Calculated properties

Within r²SCAN+rVV10, one Cs atom on free-standing graphene with a divacancy whose 4 rim atoms are replaced by O (where it lands) is found to have a Bader charge on the Cs atom of 0.93 e and a nearest-neighbor Cs–O distance of 2.96 angstrom.

Within r²SCAN+rVV10, 1T-PtSe2 monolayer, free-standing, with one top-side Se point vacancy and one Cs atom (where it lands from above) is found to have a Bader charge on the Cs atom of 0.86 e, a m_Hirshfeld(Cs) of 0.01 Bohr magnetons, a net spin magnetization of 1 Bohr magnetons and a nearest-neighbor Cs–Pt distance of 3.73 angstrom.

an interstitial Cs in organosilicate glass (SiCOH) with CH2 making up a quarter of the inter-silicon bridges (charge +1, mean over cells) was studied in r2SCAN (remark: the glass is a bond-switching model), where its Q_Bader(Cs) at the saddle point of the migration path equals 0.90 e, its total spin magnetic moment at the top of the migration barrier equals 0 Bohr magnetons, its minimum Cs–neighbour separation at the saddle point of the migration path equals 2.71 angstrom and its network deformation energy of the glass in the activated state of the diffusion hop equals 0.93 eV.